{"formula": "Sr-Ag-Al compound SrAg2Al", "sg": "#166", "xc": "r²SCAN", "states at the Fermi level per eV per atom of its element (Sr 4d)": 0.49, "states at the Fermi level per eV per atom of its element (Ag 4d)": 0.070, "states at the Fermi level per eV per atom of its element (Al 3p)": 0.92}
{"formula": "BaAu2SnSi (barium gold tin silicide)", "sg": "#129", "xc": "r²SCAN", "states at the Fermi level per eV per atom of its element (Ba 5d)": 0.39, "states at the Fermi level per eV per atom of its element (Au 5d)": 0.11, "states at the Fermi level per eV per atom of its element (Sn 5s)": 0.084, "states at the Fermi level per eV per atom of its element (Sn 5p)": 0.41, "states at the Fermi level per eV per atom of its element (Si 3p)": 0.54}
{"formula": "Ru2VGe (ruthenium vanadium germanide)", "sg": "#123", "xc": "r²SCAN", "states at the Fermi level per eV per atom of its element (Ru 4d)": 0.17, "states at the Fermi level per eV per atom of its element (V 3d)": 0.99, "states at the Fermi level per eV per atom of its element (Ge 4s)": 0.033, "states at the Fermi level per eV per atom of its element (Ge 4p)": 0.018}
{"formula": "Y-Sc-Ir compound Y2ScIr2", "sg": "#127", "xc": "r²SCAN", "states at the Fermi level per eV per atom of its element (Y 4d)": 0.49, "states at the Fermi level per eV per atom of its element (Sc 3d)": 0.53, "states at the Fermi level per eV per atom of its element (Ir 5d)": 0.32}
{"formula": "La-Cu-Ag-Sn compound LaCuAgSn2", "sg": "#119", "xc": "r²SCAN", "states at the Fermi level per eV per atom of its element (La 5d)": 0.47, "states at the Fermi level per eV per atom of its element (La 4f)": 0.094, "states at the Fermi level per eV per atom of its element (Cu 3d)": 0.079, "states at the Fermi level per eV per atom of its element (Ag 4d)": 0.049, "states at the Fermi level per eV per atom of its element (Sn 5s)": 0.020, "states at the Fermi level per eV per atom of its element (Sn 5p)": 0.28}
{"formula": "La-Pd-Al compound La2Pd3Al9", "sg": "#63", "xc": "r²SCAN", "states at the Fermi level per eV per atom of its element (La 5d)": 0.97, "states at the Fermi level per eV per atom of its element (La 4f)": 0.090, "states at the Fermi level per eV per atom of its element (Pd 4d)": 0.28, "states at the Fermi level per eV per atom of its element (Al 3p)": 0.21}
{"formula": "Ti6NbIn", "sg": "Pm-3", "xc": "r²SCAN", "states at the Fermi level per eV per atom of its element (Ti 3d)": 1.12, "states at the Fermi level per eV per atom of its element (Nb 4d)": 0.74, "states at the Fermi level per eV per atom of its element (In 5s)": 0.031, "states at the Fermi level per eV per atom of its element (In 5p)": 0.22}
{"formula": "Sc5Mo2", "sg": "I4/mmm", "xc": "r²SCAN", "states at the Fermi level per eV per atom of its element (Sc 3d)": 0.56, "states at the Fermi level per eV per atom of its element (Mo 4d)": 0.45}
{"formula": "Ti3GeC2 MAX phase", "xc": "r²SCAN", "states at the Fermi level per eV per atom of its element (Ti 3d)": 0.54, "states at the Fermi level per eV per atom of its element (Ge 4s)": 0.013, "states at the Fermi level per eV per atom of its element (Ge 4p)": 0.15, "states at the Fermi level per eV per atom of its element (C 2p)": 0.045}
{"formula": "Zr-Pt compound Zr2Pt3", "sg": "#63", "xc": "r²SCAN", "states at the Fermi level per eV per atom of its element (Zr 4d)": 0.61, "states at the Fermi level per eV per atom of its element (Pt 5d)": 0.18}
{"formula": "Sr-La-In compound SrLaIn6", "sg": "#123", "xc": "r²SCAN", "states at the Fermi level per eV per atom of its element (Sr 4d)": 0.53, "states at the Fermi level per eV per atom of its element (La 5d)": 0.75, "states at the Fermi level per eV per atom of its element (La 4f)": 0.15, "states at the Fermi level per eV per atom of its element (In 5s)": 0.11, "states at the Fermi level per eV per atom of its element (In 5p)": 0.38}
{"formula": "Y2ScP2", "sg": "P4/mbm", "xc": "r²SCAN", "states at the Fermi level per eV per atom of its element (Y 4d)": 0.92, "states at the Fermi level per eV per atom of its element (Sc 3d)": 1.62, "states at the Fermi level per eV per atom of its element (P 3p)": 0.059}